Simulation summary

[r²SCAN] Sc4C2BiAs (P-6m2): nearest neighbours (Sc–C) = 2.28 Å, nearest neighbours (Sc–As) = 2.76 Å, nearest neighbours (Sc–Bi) = 3.23 Å
[r²SCAN] La₅PtGe₂ (lanthanum platinum germanide) (Pbam, orthorhombic): nearest neighbours (La–Pt) = 2.89 Å, nearest neighbours (La–Ge) = 3.20 Å
[r²SCAN+rVV10] Rb2NaVSe4 (Fddd): nearest neighbours (V–Se) = 2.29 Å, nearest neighbours (Na–Se) = 2.80 Å, nearest neighbours (Rb–Se) = 3.44 Å
[r²SCAN+U+rVV10] TlMnICl2 (P21/m): nearest neighbours (Mn–Cl) = 2.33 Å, nearest neighbours (Mn–I) = 2.73 Å, nearest neighbours (Tl–Cl) = 3.15 Å
[r²SCAN] intermetallic Zr₄TiZn₇ (P-1, triclinic): nearest neighbours (Zn–Zn) = 2.38 Å, nearest neighbours (Ti–Zn) = 2.74 Å, nearest neighbours (Zr–Zn) = 2.76 Å
[r²SCAN+rVV10] nitrochlorobenzene (C₆H₄O₂NCl) (P-1, triclinic): nearest neighbours (H–O) = 1.05 Å, nearest neighbours (C–H) = 1.08 Å, nearest neighbours (C–O) = 1.22 Å, nearest neighbours (C–N) = 1.33 Å, nearest neighbours (C–C) = 1.38 Å, nearest neighbours (C–Cl) = 1.72 Å
[r²SCAN] La9In3O2 (P-3m1): nearest neighbours (La–O) = 2.52 Å, nearest neighbours (La–In) = 3.61 Å
[r²SCAN+rVV10] Li₂UI₆ (lithium uranium iodide) (P-31c, trigonal): nearest neighbours (Li–I) = 3.00 Å, nearest neighbours (U–I) = 3.01 Å
[r²SCAN] intermetallic BaPd₂GaAl (P4/nmm, tetragonal): nearest neighbours (Pd–Ga) = 2.54 Å, nearest neighbours (Pd–Al) = 2.58 Å, nearest neighbours (Ba–Ga) = 3.44 Å
[r²SCAN] HgTiMoO₆ (mercury titanium molybdenum oxide) (P3, trigonal): nearest neighbours (Mo–O) = 1.82 Å, nearest neighbours (Ti–O) = 1.85 Å, nearest neighbours (Hg–O) = 2.31 Å
[r²SCAN] CaAu₂P₄ (calcium gold phosphide) (Fddd, orthorhombic): nearest neighbours (P–P) = 2.22 Å, nearest neighbours (Au–P) = 2.34 Å, nearest neighbours (Ca–P) = 3.09 Å
[r²SCAN] LiO2 (P21/c): nearest neighbours (O–O) = 1.32 Å, nearest neighbours (Li–O) = 1.98 Å